Computed values

Sc3Ir2Cu (P4/mmm)
functional: r2SCAN
hyperbolic bandwidth: 0.00 eV
mean interband ε″ (800–2500 nm): 36

Sr2MgAu3Zn4 (P-4m2)
functional: r2SCAN
hyperbolic bandwidth: 0.00 eV
mean interband ε″ (800–2500 nm): 36

Ba2IrAgC (P4/mmm)
functional: r2SCAN
hyperbolic bandwidth: 0.37 eV
mean interband ε″ (800–2500 nm): 7.1

WRh3Zn2 (P4/mmm)
functional: r2SCAN
hyperbolic bandwidth: 0.00 eV
mean interband ε″ (800–2500 nm): 35